DFT results

Calculations on the (110) face of Li2ClF (P4/mmm, No. 123) (film thickness 21.2 Å) with DFT-LDA yield a surface energy γ of -0.21 J m-2.
With SevenNet-0 (machine-learned potential), we obtain for the (010) face of InAlO3 (indium aluminum oxide) (Cc, No. 9) (film thickness 6.1 Å) a surface energy γ of 1.14 J m-2.
Calculations on the (11-20) face of Ga5P3As2 (R3m, No. 160) (film thickness 7.9 Å) with PBEsol+D3(BJ) (remark: doubtful: it includes the strain energy of another functional's geometry) yield a surface energy γ of 1.02 J m-2.
Calculations on the (100) face of cuprostibite (dicopper antimonide) (film thickness 8.1 Å) with revPBE (remark: doubtful: it includes the strain energy of another functional's geometry) yield a surface energy γ of 0.65 J m-2.
Calculations on the (110) surface of FeNi2Zn (Pmmm) (8.1 Å film) with GGA-PBEsol yield a surface energy γ of 1.96 J m-2.
Calculations on the (10-10) face of AuAg intermetallic (R-3m, No. 166) (film thickness 4.2 Å) with GGA-PBE yield a surface energy γ of 0.79 J m-2.
With PET-MAD-S 1.6 (machine-learned potential), we obtain for the (001) face of GaHg intermetallic (P213, No. 198) (film thickness 11.4 Å) a surface energy γ of -0.03 J m-2.
Calculations on the (100) face of orthorhombic strontium hafnate (Pnma, No. 62) (film thickness 5.8 Å) with r2SCAN meta-GGA yield a surface energy γ of 1.29 J m-2.
With GGA-PBEsol, we obtain for the (110) surface of NiCuAl2 (P4/mmm) (8.2 Å film) a surface energy γ of 1.51 J m-2.
With GGA-PBE, we obtain for the (110) surface of CoAuSb4 (P2/m) (12.7 Å film) (remark: doubtful: it includes the strain energy of another functional's geometry) a surface energy γ of 0.62 J m-2.
Calculations on the (100) face of Ta5NbC6 (tantalum niobium carbide) (C2/m, No. 12) (film thickness 9.4 Å) with GGA-PBEsol yield a surface energy γ of 3.62 J m-2.
Calculations on the (010) face of Mg3ZnO4 (magnesium zinc oxide) (C2/m, No. 12) (film thickness 4.5 Å) with SevenNet-l3i5 (machine-learned potential) yield a surface energy γ of 1.97 J m-2.
Calculations on the (100) surface of Ca2MgPtPd (Imm2) (8.7 Å film) with SevenNet-l3i5 (machine-learned potential) yield a surface energy γ of 0.71 J m-2.
Calculations on the (100) face of Ru2CoAl3 intermetallic (Cmmm, No. 65) (film thickness 4.1 Å) with GGA-PBEsol yield a surface energy γ of 2.60 J m-2.
With GGA-PBE, we obtain for the (10-10) face of WZ gallium arsenide (film thickness 10.6 Å) a surface energy γ of 0.48 J m-2. When GaAs (F-43m) is measured, the surface energy is 0.87 J/m² ((110) face, fracture energy, fracture experiments).
Calculations on the (11-20) face of WC-type molybdenum phosphide (film thickness 8.1 Å) with optB88-vdW (remark: doubtful: it includes the strain energy of another functional's geometry) yield a surface energy γ of 2.58 J m-2.
With PET-OMat-S (machine-learned potential), we obtain for the (10-10) face of HfTiN2 (hafnium titanium nitride) (P-3m1, No. 164) (film thickness 5.3 Å) a surface energy γ of 1.56 J m-2.
Calculations on the (001) surface of RuNiSi2 (P21) (9.1 Å film) with GGA-PBE (remark: doubtful: it includes the strain energy of another functional's geometry) yield a surface energy γ of 1.80 J m-2.
Calculations on the (010) face of GeSiO4 (Cmmm, No. 65) (film thickness 15.3 Å) with GGA-PBE yield a surface energy γ of 0.97 J m-2.
Calculations on the (100) surface of In2TeS (Pmn21) (6.3 Å film) with RPBE (remark: doubtful: it includes the strain energy of another functional's geometry) yield a surface energy γ of 0.26 J m-2.
Calculations on the (001) face of rock-salt manganese(II) oxide (Fm-3m, No. 225) (film thickness 8.7 Å) with rigid-ion Morse (force field) (remark: not the ground state) yield a surface energy γ of 0.96 J m-2.
Calculations on the (010) face of HZO (Pc, No. 7) (film thickness 10.0 Å) with DFT-LDA yield a surface energy γ of 2.15 J m-2.
Calculations on the (110) face of PtCu intermetallic (P4mm, No. 99) (film thickness 7.7 Å) with PET-OMat-S (machine-learned potential) yield a surface energy γ of 1.79 J m-2.
With vdW-DF-cx, we obtain for the (110) face of L21 NbRu2Al (film thickness 4.3 Å) (remark: doubtful: it includes the strain energy of another functional's geometry) a surface energy γ of 2.92 J m-2.